First-principles data

barium chromium copper fluoride Ba4CrCuF12 (C2/m) by PBEsol+U (remark: doubtful: it includes the strain energy of another functional's geometry) → enthalpy of mixing ΔH_mix from the Cmce end members Ba2CuF6 and Ba2CrF6 -4.597 meV/atom